Computed values

HSE06 gives Nb4CoRu3Al2 (C2) (remark: doubtful: the cell and its end members may not have kept one structure) a mixing energy relative to Nb$_{2}$Co$_{2}$Al and Nb$_{2}$Ru$_{2}$Al in the Immm structure of 2.195 meV atom⁻¹.
PET-OMat-S (machine-learned potential) gives Nb$_{4}$Co$_{3}$RuAl$_{2}$ (C2, monoclinic) (remark: doubtful: the cell and its end members may not have kept one structure) a mixing energy relative to Nb$_{2}$Co$_{2}$Al and Nb$_{2}$Ru$_{2}$Al in the Immm structure of 4.338 meV atom⁻¹.